Computed values

low-density a-InGaZnO4 (ρ = 5.53 g/cm³), O vacancy holding one H (charge 0; as H on metal; the missing O was bonded to 2 In and 1 Ga; nearest metals In at 1.9 Å, Ga at 2.0 Å, In at 2.2 Å, Zn at 3.9 Å and Zn at 3.9 Å) by LAK on r2SCAN geometries (remark: not checked against measurements; a learned potential made the glass; this form is never the stable one in HSE06) → standard deviation of the full EPR spectrum due to In, Ga and H hyperfine splittings 298.9 mT, standard deviation of the full EPR spectrum due to In, Ga and H hyperfine splittings excluding the largest-contributing nucleus 176.4 mT, normalized participation ratio of the spin density (~170-atom cell) 0.052